Computed values

trigonal Cu3Al3SeS5 in P31m, keeping the Sc3Cu3SeS5 lattice / HSE06 hybrid DFT / nearest-neighbor distance averaged over all atoms: 2.337 Å / average of the 6 shortest interatomic distances from the Al site: 2.543 Å
Hf2MnOs3 in R-3m, on the lattice of Hf2MnFe3 / r2SCAN meta-GGA / nearest-neighbor distance averaged over all atoms: 2.620 Å / average of the 6 shortest interatomic distances from the Os site: 2.484 Å
orthorhombic Sc3LaO6 in Imm2, +1% biaxial strain in (010), no Poisson relaxation / r2SCAN meta-GGA / nearest-neighbor distance averaged over all atoms: 2.111 Å / smallest first-neighbour distance of oxygen: 2.094 Å / longest O bond length in the first coordination shell: 2.239 Å
orthorhombic Ti2Sr3O7 in Imm2, keeping the Ca3Ti2O7 lattice / DFT (PBEsol) / nearest-neighbor distance averaged over all atoms: 2.040 Å / mean distance between the Sr site and its first-shell neighbors: 2.548 Å
rhombohedral Ga2Cu3Pt2 in R3m, keeping the Pt2Cu3Al2 lattice / r2SCAN meta-GGA / nearest-neighbor distance averaged over all atoms: 2.590 Å / average of the 12 shortest interatomic distances from the Ga site: 2.676 Å
MoReSe4, sheet, +1% uniaxial strain along a shortest lattice vector, other dimensions held / r2SCAN meta-GGA / nearest-neighbor distance averaged over all atoms: 2.510 Å / thickness d from the bottommost to the topmost atom: 3.476 Å / smallest first-neighbour distance of selenium: 2.488 Å / longest Se bond length in the first coordination shell: 2.594 Å
perovskite VScO3, ε = +1% along [010], all other strain components zero / HSE06 hybrid DFT / nearest-neighbor distance averaged over all atoms: 1.988 Å / smallest first-neighbour distance of oxygen: 1.945 Å / longest O bond length in the first coordination shell: 2.397 Å
trigonal Al2Mg2Se5 in P-3m1, under +3% shear between [1-100] and [0001] / HSE06+D3 / nearest-neighbor distance averaged over all atoms: 2.450 Å / smallest first-neighbour distance of aluminum: 2.281 Å / longest Al bond length in the first coordination shell: 2.465 Å
tetragonal PbAu3Sr in P4/nmm, keeping the SrAu3Ge lattice / r2SCAN meta-GGA / nearest-neighbor distance averaged over all atoms: 2.771 Å / average of the 5 shortest interatomic distances from the Pb site: 2.662 Å
hexagonal Co7Ti in P-6m2, +1.5% biaxial strain in (0001), no Poisson relaxation / DFT (PBEsol) (remark: doubtful) / nearest-neighbor distance averaged over all atoms: 2.461 Å / smallest first-neighbour distance of cobalt: 2.429 Å / longest Co bond length in the first coordination shell: 2.622 Å
monoclinic Rb2Ge2Se5 in P21/c, keeping the K2Ge2Se5 lattice / HSE06 hybrid DFT / nearest-neighbor distance averaged over all atoms: 2.548 Å / mean distance between the Rb site and its first-shell neighbors: 3.534 Å
tetragonal YMg4Se5 in I4/mmm, keeping the Mg4ScSe5 lattice / r2SCAN meta-GGA / nearest-neighbor distance averaged over all atoms: 2.696 Å / average of the 6 shortest interatomic distances from the Y site: 2.773 Å
Mn3Fe2Co2 in Fmmm, +2.4% uniaxial strain along [001], other dimensions held / r2SCAN meta-GGA / nearest-neighbor distance averaged over all atoms: 2.491 Å / smallest first-neighbour distance of cobalt: 2.445 Å / longest Co bond length in the first coordination shell: 2.982 Å
monoclinic MoBa3O6 in C2/m, under +6.75% shear between [100] and [010] / HSE06 hybrid DFT / nearest-neighbor distance averaged over all atoms: 2.124 Å / smallest first-neighbour distance of molybdenum: 1.906 Å / longest Mo bond length in the first coordination shell: 1.936 Å
hexagonal AlNb2TiC2 in P63/mmc, under +2.25% shear between [1-100] and [0001] / r2SCAN meta-GGA / nearest-neighbor distance averaged over all atoms: 2.265 Å / smallest first-neighbour distance of niobium: 2.142 Å / longest Nb bond length in the first coordination shell: 2.172 Å
trigonal NiPt2Ti3Si3 in P3m1, ε = +2% along [11-20], all other strain components zero / r2SCAN meta-GGA / nearest-neighbor distance averaged over all atoms: 2.465 Å / smallest first-neighbour distance of nickel: 2.386 Å / longest Ni bond length in the first coordination shell: 2.510 Å
Fe2Pt3Pd7 in C2/m, on the lattice of Fe2Pt3Ni7 / r2SCAN meta-GGA / nearest-neighbor distance averaged over all atoms: 2.549 Å / average of the 12 shortest interatomic distances from the Pd site: 2.581 Å
Ga4N2PAs in Cm, +3.38% shear strain between [010] and [100] / r2SCAN meta-GGA / nearest-neighbor distance averaged over all atoms: 2.075 Å / smallest first-neighbour distance of gallium: 1.955 Å / longest Ga bond length in the first coordination shell: 2.388 Å
hexagonal Ru3V in P63/mmc, under +3.6% shear between [0001] and [11-20] / r2SCAN meta-GGA / nearest-neighbor distance averaged over all atoms: 2.569 Å / smallest first-neighbour distance of ruthenium: 2.558 Å / longest Ru bond length in the first coordination shell: 2.757 Å
rhombohedral SnSi7C3Ge5 in R3m, under +2.25% shear between [1-100] and [11-20] / r2SCAN meta-GGA / nearest-neighbor distance averaged over all atoms: 2.130 Å / smallest first-neighbour distance of silicon: 1.889 Å / longest Si bond length in the first coordination shell: 2.376 Å
monoclinic AgAuPt7Pd2 in Cm, +1% biaxial strain in (010), no Poisson relaxation / r2SCAN meta-GGA / nearest-neighbor distance averaged over all atoms: 2.770 Å / smallest first-neighbour distance of platinum: 2.751 Å / longest Pt bond length in the first coordination shell: 3.006 Å
orthorhombic Re2MoB4 in Immm, keeping the MoMn2B4 lattice / r2SCAN meta-GGA / nearest-neighbor distance averaged over all atoms: 1.939 Å / average of the 7 shortest interatomic distances from the Re site: 2.212 Å
orthorhombic CN6O in Pnma, +2.25% biaxial strain in (001), no Poisson relaxation / r2SCAN+D3(BJ) / nearest-neighbor distance averaged over all atoms: 1.180 Å / smallest first-neighbour distance of carbon: 1.218 Å / longest C bond length in the first coordination shell: 1.218 Å
BaTa2Sb2O11 in Cm, on the lattice of SrTa2Sb2O11 / r2SCAN meta-GGA / nearest-neighbor distance averaged over all atoms: 1.921 Å / average of the 6 shortest interatomic distances from the Ba site: 2.650 Å